DFT results

crystal & space group & functional & result \\
\hline
CoSn3(PO4)4 & Pm & r²SCAN+U & formation energy per atom -2.11 eV/atom \\
Ti3Sn & Pm-3m & r2SCAN & magnetic moment at the Ti site 1.07 μ_B; magnetic moment at the Sn site -0.06 μ_B \\
InGa3Te4 & P63mc & r²SCAN+rVV10 & ΔE(VB1–VB2) 0.37 eV \\
TiMnSb & Pnma & r2SCAN & electronic DOS at the Fermi energy 0.29 per eV per atom \\
La10Au3As8O10 & I4/m & r2SCAN & average volume per atom 21.2 A^3/atom \\
Tl2Cu2AuBr6 & P-1 & r²SCAN+rVV10 shifted to the HSE06 gap & calculated offset of the absorption onset above the band gap 0.09 eV; optical absorption edge at 10 μm⁻¹ (direct transitions only) 0.93 eV; direct-transition absorption coefficient α(589 nm) 5.7 per μm; photovoltaic efficiency limit of a 0.5 μm film from direct optical transitions 25.7 % \\
Sc4NiRh3 & P4/mmm & r2SCAN & average volume per atom 16.3 A^3/atom \\
CaZr5N6 & C2/m & r2SCAN & n(Zr 4d) per atom summed over filled states 2.4; barycentre of the filled part of the Zr 4d band referenced to the Fermi energy -4.20 eV; n(N 2p) per atom summed over filled states 4.2; barycentre of the filled part of the N 2p band referenced to the Fermi energy -4.79 eV \\
Cs2TlCd2Cl7 & I4/mmm & r²SCAN+rVV10 & calculated smallest same-k valence-to-conduction gap with SOC 3.75 eV \\
V4ZnAl & P4/mmm & r2SCAN & largest sphere-integrated spin magnetic moment 1.24 μ_B \\
Li3CuB3O7 & P-1 & r²SCAN+U & n(Cu 3d) per atom summed over filled states 9.2; occupied Cu 3d band center relative to the valence band maximum -3.14 eV; n(B 2p) per atom summed over filled states 1.1; occupied B 2p band center relative to the valence band maximum -5.07 eV; n(O 2p) per atom summed over filled states 5.1; occupied O 2p band center relative to the valence band maximum -3.29 eV \\
Sr3Te2S & I4/mmm & r²SCAN+rVV10 & Sr–S nearest-neighbor distance 3.03 Å; Sr–Te nearest-neighbor distance 3.24 Å \\
Li2CdUSe4 & P2/m & r2SCAN & volume magnetization μ0M 0.13 T \\
Sn5Sb4As & I4/mmm & r²SCAN+rVV10 & ρλ product along the least favorable axis 12.5 ×10⁻¹⁶ Ω m² \\
Ru2NbSi & P4/mmm & r2SCAN & electric field gradient Vzz at Ru -0.92 ×10²¹ V/m²; ruthenium electric field gradient (EFG) asymmetry parameter 0.00; magnitude of e²qQ/h at the Ru site 10.3 MHz; highest zero-field quadrupole resonance frequency of the Ru nuclei 3.08 MHz; electric field gradient Vzz at Nb 6.62 ×10²¹ V/m²; niobium electric field gradient (EFG) asymmetry parameter 0.00 \\
Lu2PoS2 & Immm & r²SCAN+rVV10 & electric field gradient Vzz at S -0.49 ×10²¹ V/m²; sulfur electric field gradient (EFG) asymmetry parameter 0.22; magnitude of e²qQ/h at the S site 0.825 MHz; highest zero-field quadrupole resonance frequency of the S nuclei 0.416 MHz \\